Computed values

Compound	Symmetry	System	Theory	Remark	Result
Hf3Zr4N7	C2/m	neutral Hf vacancy (site 2 of 2), 42-atom cell, from the pure elements	r²SCAN+SOC	doubtful: it includes the strain energy of another functional's geometry	E$_{f}$ 2.48 eV
HfSnO$_{4}$	Cmmm, #65	-	HISS	-	bulk modulus B$_{0}$ 236 GPa